crystal & case & functional & remark & result \\
\hline
an isolated pair of neutral P and Fe atoms & lowest electronic state found, classical scattering by the repulsive part of the potential, by centre-of-mass energy & scalar-relativistic LDA & not checked against measurements & MTCS at 100 eV 2.82 Å²; MTCS at 300 eV 1.75 Å²; MTCS at 1000 eV 0.869 Å²; MTCS at 3000 eV 0.401 Å² \\
gas-phase reaction Ni(EtCp)2 → NiH(EtCp) + cyclo[C(CHCH3)CHCHCHCH] & - & rev-vdW-DF2//ωB97M-V & the same calculation in ωB97M-V missed its lab check on main-group barriers; the saddle lies below the separated products; a bond opens before this saddle, over an unknown barrier & ΔH‡ at 298 K for one step 179.2 kJ mol⁻¹ \\
gas-phase ion-pair formation e⁻ + BCl3(OMe2) → BCl3⁻ + Me2O⁺ + e⁻ & - & r2SCAN-D4//ωB97X-D3(BJ) & not checked against measurements & thermochemical threshold at 0 K 9.27 eV \\
amorphous Ga-Zn-O with Ga:Zn = 1:1 & O atom (neighbours Ga at 1.92 Å (which has 3 O), Ga at 1.97 Å (5 O), Zn at 2.01 Å (4 O), Zn at 2.08 Å (5 O); 3.18 Å from the defect) at an O vacancy (charge +1; the missing O was bonded to 1 Ga and 3 Zn; nearest metals Ga at 1.9 Å, Zn at 2.5 Å, Zn at 2.6 Å, Zn at 2.7 Å and Ga at 3.6 Å) & HSE06 on r2SCAN geometries & not checked against measurements; a learned potential made the glass; this form is never the stable one in HSE06 & isotropic hyperfine interaction constant of the ¹⁷O nucleus -63.5 MHz; smallest-magnitude principal value of the ¹⁷O hyperfine tensor -52.9 MHz; principal ¹⁷O HFCC (middle in magnitude) -53.2 MHz; oxygen-17 principal hyperfine parameter A of largest magnitude -84.3 MHz \\
beta-CSi & rhenium substituting for silicon & DFT-r2SCAN & - & net atomic charge of Re from Bader analysis, defect charge state +3 1.69 e; net atomic charge of Re from Bader analysis, defect charge state +2 1.57 e; net atomic charge of Re from Bader analysis, defect charge state +1 1.43 e; net atomic charge of Re from Bader analysis, defect charge state 0 1.23 e \\
the gas-phase ion-pair formation e⁻ + WH2F2 → WHF2⁺ + H⁻ + e⁻ & - & ωB97M-V//ωB97X-D3(BJ) & not checked against measurements; a ground state's spin is unsure & thermochemical threshold at 0 K 10.46 eV \\
bare Ru(0001) & reaction [C4H10O3P]H* + Hf(OtBu)4 → [C4H10O3P]Hf(OtBu)3* + tBuOH (Hf(OtBu)4 = tetrakis(tert-butoxo)hafnium) at a full inhibitor layer of butylphosphonic acid (bound by BuPO3H2 → PC4H10O3* + ½ H2; 5.7 per nm²), 1.57 nm² cell, gas at 10 Pa & transition-state theory on rev-vdW-DF2//r2SCAN+rVV10 & not checked against measurements; from a constrained structure, not a true saddle; its electronic state is in doubt; the final products' energy is unknown; the reference layer relaxed to a lower form; with estimated vibrations & log10 of the net turnover frequency in s⁻¹ at 150 °C, neglecting competing reactions -59.9; log10 of the net turnover frequency in s⁻¹ at 250 °C, neglecting competing reactions -49.4; log10 of the net turnover frequency in s⁻¹ at 350 °C, neglecting competing reactions -42.3 \\
adsorbed SiCl(CH3)3 on Co(0001) & - & optB88-vdW//rev-vdW-DF2 & the same calculation in rev-vdW-DF2 missed its lab check & adsorption energy ΔE_ads (exothermic negative) -0.65 eV; formation energy ΔE_f with respect to gaseous CH4, SiH4, HCl and H2 -1.03 eV \\
amorphous phase of InGaZnO4 (3 K/ps quench) & O atom (neighbours Ga at 1.86 Å (which has 4 O), Ga at 1.88 Å (4 O), Ga at 1.88 Å (4 O)), quenched sample no. 3, free of defects & HSE06 ΔSCF on r2SCAN geometries & not checked against measurements; a learned potential made the glass & E_B(O 1s) − ⟨E_B(O 1s, defect-free film)⟩ 0.99 eV \\
clean Ge-terminated Si(001)-(2×1) & reaction AsH3(g) → AsH2* + H* (dissociative adsorption) at the two atoms of one dimer (bare Ge and bare Ge), surface supercell of 2.36 nm² & transition-state theory on RPBE//r2SCAN+rVV10 & r2SCAN+rVV10 missed its lab check on barriers & log10 of the gas-surface reaction rate in s⁻¹ per free site at a reactant gas pressure of 1 Torr and 400 °C -1.7; log10 of the gas-surface reaction rate in s⁻¹ per free site at a reactant gas pressure of 1 Torr and 600 °C -0.7; log10 of the gas-surface reaction rate in s⁻¹ per free site at a reactant gas pressure of 1 Torr and 800 °C 0.0; log10 of the gas-surface reaction rate in s⁻¹ per free site at a reactant gas pressure of 1 Torr and 1000 °C 0.5 \\
(2×1) oxygen-covered Mo(110) surface at half-monolayer coverage in threefold sites & reaction H2S → SH* + H* (dissociative adsorption), surface supercell of 1.12 nm² & r2SCAN+rVV10 & not checked against measurements & energy of adsorption before reaction, with negative values for bound states -0.81 eV; energy change on going from the separated reactants to the product -1.37 eV; reaction energy at the most stable site found, from separated reactants to product -2.04 eV \\
lone palladium (Pd) atom on free-standing pristine monolayer 1H-WSe2, lattice stretched 4% in both in-plane directions & adatom at its adsorption site, supercell with 81 sheet atoms & HSE06+rVV10 on r2SCAN+rVV10 geometries & - & top filled electronic level, measured from the vacuum level on the side where the atom sits -5.48 eV; E_LUMO − E_vac (atom side) -4.10 eV \\
first transition state in the aqueous cleavage of the Si-Ge bond of Si(OSiH3)(GeH3)2-GeH3 (a cluster model of SiGe under its native oxide) by water & 3 further explicit waters, in pure water, direct path with no adduct; at this point: Si-O forms, Si-Ge breaks and H transfer & B3LYP-D4/C-PCM & - & silicon–germanium separation along the bond to the leaving group 2.731 Å; imag. freq. (abs. value) 80 1/cm; Si-O distance (forming bond) 1.821 Å; angle between the incoming and leaving groups at the reaction center 177 deg \\
p(2×2) buckled-dimer reconstruction of clean Si(100) & band of the umbrella of CH3 bonded to C (mixed with the wag of CH2 bonded to C and N; 5 modes per cell) at the reacting site after the step Hf(NEtMe)4 → Hf(NEtMe)3* + NEtMe*, simulation cell of 1.2 nm² & DFT-PBEsol & the product may have lower forms & harmonic band position averaged over modes with intensities as weights 1318 1/cm \\
gas-phase reaction GaH2(SiMe3) → GaH + SiHMe3 & - & transition-state theory on ωB97M-V//PBE0-D3(BJ) & not checked against measurements & base-10 logarithm of the high-pressure limiting rate constant (in s⁻¹) at 200 °C -2.9; base-10 logarithm of the high-pressure limiting rate constant (in s⁻¹) at 300 °C -0.3; base-10 logarithm of the high-pressure limiting rate constant (in s⁻¹) at 400 °C 1.6 \\
zinc-blende SiC (3C, F-43m) with 3.7% Bi substitution on the Si sublattice (1.8×10²¹ dopants/cm³) & periodic neutral impurities, r2SCAN lattice of the undoped host, spin-orbit coupling neglected & HSE06 on r2SCAN geometries & this method missed its lab check & E_F − E_V 2.883 eV; electron optical mass 0.374 m0; bare plasma frequency ω_p 2.57 eV \\
ZrO2 (polar orthorhombic Pca2₁) doped with Gd on 6.25% of the cation sublattice and charge-balanced by vacancies on 1.56% of O sites & +1% biaxially strained (001) film, disorder represented by a single Zr30Gd2O63 SQS, concerted polarization flip, polar and spacer layers exchanging roles & DFT-PBEsol & not checked against measurements & energy barrier to polarisation reversal, ΔE_b 22.8 meV per formula unit; E_reversed − E_initial (dopants fixed in place) 2.9 meV per formula unit; ½ΔP on switching, c-axis component 44.9 μC/cm2 \\
H2O2-mediated Si–O bond scission in the SiO2 model cluster Si(OSiH3)F2-OSiH3 in water without cleavage of the etchant's O–O bond & associative attack at 1 molar etchant, with 3 more water molecules included explicitly & LC-ωPBE-D3(BJ)/SMD//B3LYP-D4 & this method missed its lab check & complexation free energy at 25 °C (reactant complex minus separated reactants) 34.2 kJ mol⁻¹; Gibbs free energy of the intermediate (adduct) relative to the separated reactants at 25 °C 58.5 kJ mol⁻¹; relative Gibbs energy of TS2 (Si-O cleavage and H transfer, 25 °C, separated reactants = 0) 79.3 kJ mol⁻¹; product-complex free energy at 25 °C, referenced to the free reactants 67.3 kJ mol⁻¹ \\
hydroxylated α-cristobalite SiO2(101) (4.9 OH/nm², single silanols) & etch step (*O)2(*S)SiF + H2O(g) → (*O)2SiF(OH) + *SH (H2O breaking the Si-S back bond; S in place of one of the site's O neighbours), in-plane cell area of 1.63 nm² & r2SCAN+rVV10 & - & outward supercell dipole with surface-bound products minus that of the starting surface 0.23 e Å \\
gas-phase reaction WCl5 + Si(NH2)4 → W(NH2)Cl4 + SiCl(NH2)3 & second reactant: a molecular model of an amino group; surface modeled: silicon nitride & ωB97M-V//ωB97X-D3(BJ) & not checked against measurements; another of the model's groups binds in the highest saddle, which may lie too low; strong spin-orbit coupling is left out & enthalpic barrier at 298 K from infinitely separated reactants along the doublet reaction path -29.4 kJ mol⁻¹ \\
bare Cu(111) surface & pyrrole adsorbed, supercell area of 0.88 nm² & r2SCAN+rVV10 & - & shortest distance from the molecule's C to the surface's Cu 2.63 Å; net molecular charge in the adsorbed state (Bader partitioning) 0.11 e \\
SiF3N(CH3)2* decomposition to N(CH3)2* + SiF3* on an Si-terminated MnP-type RhSi(011) slab with axes labelled so that b < a < c & - & harmonic transition-state theory on r2SCAN+rVV10//rev-vdW-DF2 & the same calculation in rev-vdW-DF2 missed its lab check on barriers & log10 of the forward rate coefficient in s⁻¹ at 200 °C 10.2; log10 of the forward rate coefficient in s⁻¹ at 300 °C 10.5; log10 of the forward rate coefficient in s⁻¹ at 400 °C 10.8; log10 of the site-normalized backward rate constant in s⁻¹ at unit coverages, 300 °C 4.1; common logarithm of the reaction probability per molecule striking the surface from the gas at 300 °C 0.0 \\
Cu + Nb system (two neutral atoms in free space) & lowest electronic state found, relative to the separated-atom limit & scalar-relativistic PBE0 & not checked against measurements & potential energy of interaction with the atoms 0.7 Å apart 553.5 eV; potential energy of interaction with the atoms 0.8 Å apart 314.8 eV; potential energy of interaction with the atoms 0.9 Å apart 187.8 eV; potential energy of interaction with the atoms 1 Å apart 115.5 eV; potential energy of interaction with the atoms 1.1 Å apart 71.83 eV; potential energy of interaction with the atoms 1.2 Å apart 44.75 eV \\
a shorted capacitor of polar (Pca21) Hf0.5Zr0.5O2 (001) between W(110) electrodes & 8 cation planes thick, ordered alloy, bcc W strained to fit the film, abrupt single-domain model, polarization counted from cubic fluorite, with 1/2 O removed for each outermost cation at its top interface, polarized toward the top interface & HSE06 band edges on the r2SCAN+rVV10 line-up & this method missed its lab check & electron Schottky barrier height with polarization pointing away from the interface 1.95 eV; n-type Schottky barrier with polarisation pointing towards the interface 1.49 eV; φ_Bp at the interface where P points from the electrode into the film 3.82 eV; p-type SBH (polarization into the interface) 4.29 eV \\